Simulation summary

| Crystal | Space group | Case | Theory | Remark | Result |
|---|---|---|---|---|---|
| clean Ru(0001) surface | - | band of the symmetric Ru-C stretch of CH3 bonded to three Ru (one mode per cell) at the reacting site after the step InMe3 → InMe2* + Me*, supercell cross-section 1.0 nm² | r2SCAN+rVV10 | the product may have lower forms | mean internuclear distance r of the bonds taking part in the stretch 2.289 angstrom; Cartesian interatomic force constant along the bond 2.1 eV/Å² |
| amorphous HfO2 between Ti3AlC(001) electrodes | - | Al atom (bonded to 1 O at 1.93 Å and 7 Ti at 2.74 to 3.10 Å; 3.1 Å from the defect's centre; in the electrode's outer plane) at a Ti vacancy (in the electrode's outer plane) in a stack | r2SCAN ΔSCF | atoms' shifts narrowly missed their lab check; one small model of the interface; the stack's own moments are left out; the frozen core made Al's shifts 12% off in test molecules | Al 2p CLS vs. the same atom with the defect absent -0.18 eV |
| the reaction Hacac* → acac* + H* on Ni/Si-terminated NiSi(010) (axes b < a < c) | - | Hacac: acetylacetone (enol), acac: acetylacetonate | rev-vdW-DF2 | this method missed its lab check | activation energy from the adsorbed reactant 0.32 eV; energy of the activated complex relative to the reactant in the gas phase -1.94 eV |
| aqueous conversion of [Hg(NO3)(OH)(H2O)2] (distorted seesaw, singlet, ligand bound by 1 O) to [Hg(NO3)(OH)] (linear, singlet, ligand bound by 1 O) | - | balanced by liquid water; ligand, in any protonation state: nitrate | r2SCAN-D4/SMD//B3LYP-D4 with no outer waters | not checked against measurements | standard free energy change ΔG° at 25 °C -7.8 kJ/mol |
| tetragonal BaTiO3 | - | Mn_Ti | HSE06 | the perfect host is probably unstable at 0 K | shortest Mn–O bond length, q = +1 1.80 angstrom; off-centre displacement of the Mn atom at charge +1 0.12 angstrom; shortest Mn–O bond length, q = 0 1.79 angstrom; off-centre displacement of the Mn atom at charge 0 0.09 angstrom; shortest Mn–O bond length, q = -1 1.95 angstrom; off-centre displacement of the Mn atom at charge -1 0.09 angstrom |
| Ru2Al3 | I4/mmm | Sn migration by the vacancy mechanism, on Al's site, paired with a vacancy of Al, rich limits set by the pure elements or spontaneous vacancies, ignoring other compounds | optB86b-vdW on r2SCAN geometries | the same calculation in r2SCAN missed its lab check; an upper bound; diffusion in real samples may be far faster | activation energy of diffusion with equilibrium vacancies, Ru-rich 2.93 eV; activation energy of diffusion with equilibrium vacancies, Al-rich 4.05 eV |
| reaction SiH* → H* + Si* on Si/Ti-terminated Ti5Si3(0001) | - | - | optB88-vdW//rev-vdW-DF2 | the same calculation in rev-vdW-DF2 missed its lab check; the program warned about an electronic state; the barrier may be too low, as DFT didn't follow the whole path | activation energy from the adsorbed reactant 0.27 eV |
| amorphous form of Ga2O3 | - | O atom (bonded to 3 Ga at 1.85 to 1.91 Å), defect-free, melt-quenched sample 5 | LAK on r2SCAN geometries | such values missed their lab check; a learned potential made the glass | ¹⁷O quadrupolar coupling constant C_Q 4.90 MHz |
| In-Ga-O in the amorphous phase (In:Ga at. ratio 1:1) | - | O atom (bonded to 2 In and 2 Ga at 1.82 to 2.20 Å), defect-free, melt-quenched sample 8 | LAK on r2SCAN geometries | such values missed their lab check; a learned potential made the glass | ¹⁷O quadrupolar coupling constant C_Q -2.01 MHz |
| amorphous 1:3:6 indium-gallium-zinc oxide | - | In atom (neighbours O at 2.02, 2.11, 2.19 and 2.22 Å; H at 1.86 Å; nearest metal Zn at 2.85 Å; 1.86 Å from the defect) at an O vacancy holding one H (charge 0; as H on metal; the missing O was bonded to 1 In, 1 Ga and 1 Zn; nearest metals Ga at 2.1 Å, Zn at 2.2 Å, In at 2.2 Å, Zn at 3.3 Å and Zn at 3.5 Å) | HSE06 on r2SCAN geometries | not checked against measurements; a learned potential made the glass; it may ionize in a larger cell; this method's Ga and In couplings were 30 to 70% too small in two measured radicals; the isotropic part lacks core polarization; this form is never the stable one in HSE06 | ¹¹⁵In hyperfine tensor average (Axx + Ayy + Azz)/3 189 MHz; ¹¹⁵In hyperfine coupling tensor principal component (smallest in magnitude) 181 MHz; ¹¹⁵In HFCC (intermediate-magnitude principal component) 182 MHz; principal hyperfine parameter Aii of ¹¹⁵In (largest in magnitude) 206 MHz |
| amorphous Ga-Zn oxide (Ga:Zn = 2:1) | - | O atom (neighbours Ga at 1.86 Å (which has 4 O), Ga at 1.87 Å (4 O), Ga at 1.91 Å (4 O)), defect-free, quenched sample 7, 1 eV broadening, energy scale calibrated to ZnO's measured peak | r2SCAN with half a core hole | such values missed their lab check; a learned potential made the glass | O K-edge XANES onset energy at σ = 0.25 Mb 533.05 eV; centre of gravity of the oxygen K-edge X-ray absorption spectrum over 528–548 eV 539.54 eV; O K-edge XAS peak position (1st of 2 peaks) 537.2 eV; O K-edge absorption peak energy (2nd of 2 peaks) 543.1 eV |
| w-GaN:Lu with Lu at 33.3% of cation sites | - | (0001)-oriented film at +2% biaxial strain, single Ga32Lu16N48 special quasirandom structure | r2SCAN+rVV10 | - | average AIM (Bader) charge of Ga 1.62 e; average AIM (Bader) charge of Lu 1.95 e; average AIM (Bader) charge of N -1.73 e |
| In-Zn-O in the amorphous phase (In:Zn at. ratio 1:1) | - | O atom (neighbours Zn at 1.96 Å (which has 4 O), Zn at 1.98 Å (4 O), In at 2.09 Å (5 O), In at 2.28 Å (6 O)), defect-free, melt-quenched sample 7, broadened by 1 eV, energy scale aligned to the experimental peak of ZnO | LAK with a full core hole on r2SCAN geometries | not checked against measurements; a learned potential made the glass | absolute height of the 1st of 3 peaks in the oxygen K-edge absorption spectrum 0.85 Mb; O K-edge XAS intensity at the top of peak 2 of 3 (as a cross section) 0.94 Mb; oxygen K-edge X-ray absorption cross section at peak 3 of 3 0.43 Mb |
| gaseous HfHF3 | - | name: trifluorohydridohafnium | binary-encounter-Bethe (BEB) theory on G0W0 levels//ωB97X-D3(BJ) | not checked against measurements | total electron-impact ionization cross section at 100 eV 7.66 Å²; total electron-impact ionization cross section at 200 eV 6.84 Å²; total electron-impact ionization cross section at 500 eV 4.44 Å²; total electron-impact ionization cross section at 1000 eV 2.81 Å² |
| zircon-type ZrSiO4 | - | V_Si, total spin moment of 1 μB in the -3 charge state and 0 μB in the -4 charge state | DD-r2SCAN | one charge is never the lowest (negative U); such values missed their lab check | vertical optical emission energy, conduction band to defect, charge -3 before capture 2.32 eV; vertical photoionisation energy for electron release from charge state -4 5.80 eV; vertical luminescence energy for valence-band hole capture, initial defect charge -4 1.88 eV; optical ionization energy (vertical) for hole detrapping from charge -3 5.36 eV |
| the intermediate in the aqueous cleavage of the Si-N bond of SiH(OH)2-NHSiH3 (a cluster model of silicon nitride) by HF with H3PO4 | - | 3 further explicit waters, etchant at 1 mol/L, its parts already together, associative path; at this point: adduct | ωB97M-V/SMD//B3LYP-D4 | - | Wiberg bond order (WBO) of the silicon–nitrogen bond to the leaving group 0.38; net atomic charge of the silicon centre from intrinsic atomic orbitals 1.65 e; partial charge on the leaving nitrogen from intrinsic atomic orbital analysis -0.94 e; Wiberg bond order (WBO) of the new silicon–fluorine bond 0.52 |